## HF adsorbed on a bare amorphous InGaZnO4 slab, coverage 0.86 per nm², reacted: split into F (on In and Zn) and H (on O), 1 F-H bond opened
rev-vdW-DF2//r2SCAN+rVV10 results
remark: not checked against measurements; one small patch, and a learned potential made the glass; other products may be lower
adsorption energy of the reacted state relative to the gas-phase molecule (negative if exothermic): -1.49 eV

## N,N'-dimethyl-2,4-pentanediimine (enamine) adsorbed on α-cristobalite SiO2(101) with 4.9 single silanols per nm², coverage 0.61 per nm², reacted: C7H15N2 (with H from the surface, unbound)
rev-vdW-DF2//r2SCAN+rVV10 results
remark: the same calculation in r2SCAN+rVV10 missed its lab check; other products may be lower
adsorption energy of the reacted state relative to the gas-phase molecule (negative if exothermic): -1.23 eV

## MoOCl4 on clean Cu(111), coverage 1.14 per nm², reacted: split into MoOCl3 (on Cu) and Cl (on Cu), 1 Mo-Cl bond opened
rev-vdW-DF2 results
remark: the same calculation in r2SCAN+rVV10 missed its lab check; other products may be lower
adsorption energy of the reacted state relative to the gas-phase molecule (negative if exothermic): -2.31 eV

## CF2 adsorbed on hydroxylated monoclinic HfO2(-111), with 2.3 terminal OH, 2.3 bridging OH and 2.3 H2O per nm², coverage 0.76 per nm², reacted: split into CF (on O) and F (on Hf), 1 C-F bond opened
RPBE-D3//r2SCAN+rVV10 results
remark: not checked against measurements; other products may be lower
adsorption energy of the reacted state relative to the gas-phase molecule (negative if exothermic): -1.82 eV

## AlMe2Cl adsorbed on bare amorphous Al2O3, coverage 0.90 per nm², reacted: split into AlC2H6 (on Al and O) and Cl (on Al), 1 Al-Cl bond opened
ωB97M-V//r2SCAN+rVV10 results
remark: not checked against measurements; one small patch, and a learned potential made the glass; counts from the monomer, though the vapour can be largely dimers; other products may be lower
adsorption energy of the reacted state relative to the gas-phase molecule (negative if exothermic): -3.24 eV

## H2S on an initially clean (110) surface of RuO2, coverage 0.85 per nm², reacted: split into SH (on Ru) and H (on O), 1 S-H bond opened
vdW-DF2 results
remark: the same calculation in r2SCAN+rVV10 missed its lab check; other products may be lower
adsorption energy of the reacted state relative to the gas-phase molecule (negative if exothermic): -1.63 eV

## HF adsorbed on bare wurtzite ZnO(10-10), coverage 0.75 per nm², reacted: split into F (on Zn) and H (on O), 1 F-H bond opened
ωB97M-V//r2SCAN+rVV10 results
remark: not checked against measurements
adsorption energy of the reacted state relative to the gas-phase molecule (negative if exothermic): -1.57 eV

## clean p(2×2) Si(100) with tilted (buckled) surface dimers and adsorbed MoCl5, coverage 0.85 per nm², reacted: split into MoCl3 (on Si) and 2 × Cl (on Si), 2 Mo-Cl bonds opened
rev-vdW-DF2//r2SCAN+rVV10 results
remark: the same calculation in r2SCAN+rVV10 missed its lab check; other products may be lower
adsorption energy of the reacted state relative to the gas-phase molecule (negative if exothermic): -4.86 eV

## SiMe3(NHSiMe3) adsorbed on bare NiSi(010), in the setting Pnma, whose b is the shortest axis, coverage 0.44 per nm², reacted: split into SiC3H9 (on Si) and SiC3H10N (on Si), 1 Si-N bond opened
rev-vdW-DF2 results
remark: not checked against measurements; the thin slab distorts; the surface is metastable, as it has a lower form; other products may be lower
adsorption energy of the reacted state relative to the gas-phase molecule (negative if exothermic): -1.80 eV

## H2S on clean W(110), coverage 0.88 per nm², reacted: split into S (on W) and 2 × H (on W), 2 S-H bonds opened
rev-vdW-DF2 results
remark: the same calculation in r2SCAN+rVV10 missed its lab check; other products may be lower
adsorption energy of the reacted state relative to the gas-phase molecule (negative if exothermic): -4.59 eV

## CF/β-Si3N4(0001) with 6.0 NH2 and 6.0 NH per nm², coverage 0.67 per nm², reacted: CH2NF (with NH2 from the surface, on Si)
ωB97M-V//r2SCAN+rVV10 results
remark: not checked against measurements; other products may be lower
adsorption energy of the reacted state relative to the gas-phase molecule (negative if exothermic): -2.21 eV

## WF6 on unpassivated C54-TiSi2(001), coverage 0.64 per nm², reacted: split into WF4 (on Si and Ti), F (on Si and Ti) and F (on Ti), 2 W-F bonds opened
rev-vdW-DF2 results
remark: not checked against measurements; the thin slab distorts; the surface is metastable, as it has a lower form; other products may be lower
adsorption energy of the reacted state relative to the gas-phase molecule (negative if exothermic): -4.82 eV

## Hf(NMe2)4 adsorbed on Si0.5Ge0.5(100)-(2×1), with one Cl on each dimer atom, coverage 0.82 per nm², reacted: HfC8H24N4Cl (with Cl from the surface, on Si)
ωB97M-V//r2SCAN+rVV10 results
remark: not checked against measurements; one random arrangement of the alloy; other products may be lower
adsorption energy of the reacted state relative to the gas-phase molecule (negative if exothermic): -1.44 eV

## AlMe2(OiPr) adsorbed on hydroxylated rutile SnO2(110), with 4.7 terminal OH and 4.7 bridging OH per nm², coverage 0.78 per nm², reacted: AlC5H14O (with H from the surface, on O)
HSE06-D3//r2SCAN+rVV10 results
remark: not checked against measurements; depends on the slab's thickness; counts from the monomer, though the vapour can be largely dimers
adsorption energy of the reacted state relative to the gas-phase molecule (negative if exothermic): -2.38 eV

## H2S adsorbed on bare Ni(100), coverage 1.04 per nm², reacted: split into S (on Ni) and 2 × H (on Ni), 2 S-H bonds opened
r2SCAN+rVV10 results
remark: this method missed its lab check; other products may be lower
adsorption energy of the reacted state relative to the gas-phase molecule (negative if exothermic): -4.13 eV

## XeF2 adsorbed on hydroxylated hexagonal La2O3(0001), with 10.0 OH per nm², coverage 0.83 per nm², reacted: split into Xe (unbound) and 2 × F (on La), 2 Xe-F bonds opened
ωB97M-V//r2SCAN+rVV10 results
remark: not checked against measurements; one of several forms of this termination; the surface is metastable, as it has a lower form; other products may be lower
adsorption energy of the reacted state relative to the gas-phase molecule (negative if exothermic): -5.00 eV